We ran r2SCAN on V<sub>3</sub>PN (#63) and found that its formation energy from the elements is -1.05 eV atom⁻¹.
When Fe<sub>2</sub>Si (#164) is calculated with r2SCAN, the magnetization M is 0.00 Bohr magnetons per atom.
We ran BSE on r2SCAN on Zn<sub>2</sub>TaN<sub>3</sub> (#36) (element: N, site: N1) and found that its redshift of the first nitrogen K-edge peak from the conduction band onset by the Bethe-Salpeter equation is -1.3 eV and its N K-edge XLD is 3.40 Mb.
We ran r2SCAN's bands fitted to HSE06's (with spin-orbit coupling) on Cu2CdGeTe2S2 (C2) and found that its E<sub>CBM</sub> − E<sub>VBM</sub> of the bands used (HSE06+SOC) is 1.02 eV.
When Sc<sub>6</sub>RhTe<sub>2</sub> (#189) is calculated with r2SCAN (remark: the magnetic order is undecided), the magnetization M is 0.11 Bohr magnetons per atom.
We ran r2SCAN on HgGeTeO<sub>6</sub> (#149) and found that its formation energy from the elements is -1.17 eV atom⁻¹.
We ran r2SCAN on TaMo<sub>3</sub>Ga<sub>2</sub>C<sub>2</sub> (#156) and found that its degree of cancellation of the positive thermal expansivity contribution by negative-γ phonon modes at T = 300 K (r2SCAN meta-GGA) is 0.00 % and its direction-averaged CLTE at 300 K (full QHA with r2SCAN) is 8.0 ppm/°C.
When Pd<sub>7</sub>Te (#225) is calculated with r2SCAN, the G-modulus is 26 GPa and the Young modulus is 73 GPa.
When filled skutterudite LaFe<sub>4</sub>As<sub>12</sub>(310) (#204) is calculated with r2SCAN, the surface energy γ is 1.15 J m⁻².
When Bi<sub>2</sub>Ti<sub>2</sub>O<sub>7</sub> (#227) is calculated with HSE06, the computed band gap E<sub>g</sub> is 3.92 eV. As measured, it has a band gap of 2.8 eV (pyrochlore, approximate).
We ran r2SCAN on Y<sub>3</sub>SiSe<sub>2</sub> (#71) (elements: Se and Si) and found that its lowest E<sub>f</sub>(Se_Si + Si_Se) is 0.30 eV.
When Cu<sub>2</sub>SiTe<sub>3</sub> (#9) is calculated with HSEsol, the magnetization M is 0.00 Bohr magnetons per atom.